compound  case  theory  remark  result
Si–O scission (cluster: Si(CH$_{3}$)(OH)$_{2}$-OSiH$_{3}$, model for: low-k SiCOH, etchant: aq. F⁻)  6 additional explicit water molecules, 1 M etchant, associative mechanism  PBE0-D3(BJ)/SMD//B3LYP-D4  this method missed its lab check  overall free-energy barrier ΔG‡ (25 °C, largest climb from the reactants or any earlier minimum) 60.9 kJ/mol; lg(k/s⁻¹) per bond from Eyring theory at 25 °C and c(etchant) = 1 mol/L 2.1
non-crystalline SiO$_{2}$ bearing 4.1 surface OH groups per nm²  reaction O-H* + O-Sn(iPr)(NMe2)2* → (O)2Sn(iPr)(NMe2)* + HNMe2 (later ligand exchange; following O-H* + Sn(iPr)(NMe2)3 → O-Sn(iPr)(NMe2)2* + HNMe2; the grafted Sn is bonded to one O of the surface), 1.45 nm² surface cell  HSE06-D3(BJ)//r²SCAN+rVV10  may be largely strain; one patch of a glass that a learned potential made  computed E$_{LUMO}$ − E$_{HOMO}$ of the thin slab after the step (surface states counted, any volatile product removed) 4.37 eV; vacuum-aligned highest occupied eigenvalue of the slab in the final state without any gas-phase product -6.08 eV; slab ε$_{LUMO}$ referenced to the vacuum level (after the step, any evolved gas removed) -1.71 eV
HO$_{2}$⁻-mediated cleavage of the Si-N bond of the silicon nitride cluster model Si(NHSiH$_{3}$)(NH$_{2}$)$_{2}$-NHSiH$_{3}$ in water, the O-O bond of HO$_{2}$⁻ staying intact  3 additional explicit water molecules, 1 M etchant, associative mechanism  PBE0-D3(BJ)/SMD//B3LYP-D4  this method missed its lab check  G$_{rel}$ of the reactant complex (RC) at 25 °C, with the infinitely separated reactants set to zero 15.1 kJ/mol; free energy of the adduct intermediate relative to the isolated reactants at 25 °C 38.0 kJ/mol; Gibbs free energy of TS2 (Si–N bond cleavage with H transfer) relative to the separated reactants at 25 °C 50.3 kJ/mol; Gibbs free energy change from the separated reactants to the product complex at 25 °C -16.6 kJ/mol
Si(100)-(2×1):Cl with one Cl per dimer atom  etch step (*Si)SiCl3 + H2O(g) → *SiH + SiCl3(OH)(g) (H2O breaking the last Si-Si back bond; once the site has reacted with 2 Cl2), 1.18 nm² supercell  r²SCAN+rVV10  this method missed its lab check on barriers; includes the strain of a crowded layer; may include the relief of strain in an etched pit; the saddle covers only part of the step; the saddle may be that of another motion  E$_{a}$,rev (from adsorbed products) 3.97 eV